{"compound": "InGaZnO4 (amorphous, quench rate = 270 K/ps)", "system": "O vacancy holding one H (charge 0; as H on metal; the missing O was bonded to 1 In, 1 Ga and 2 Zn; nearest metals Ga at 1.8 Å, Zn at 1.9 Å, Zn at 2.2 Å, In at 2.4 Å and Zn at 3.4 Å)", "method": "DFT-r2SCAN", "remark": "not checked against measurements; a learned potential made the glass; it may ionize in a larger cell; this form is never the stable one in HSE06", "overall ESR hyperfine broadening from In, Ga and H nuclei (standard deviation σ) [mT]": 159.2, "residual In, Ga and H hyperfine-induced ESR width without the dominant nucleus (SD of the full spectrum about its centre) [mT]": 56.2, "unpaired-spin participation ratio relative to the cell size (about 170 atoms)": 0.065}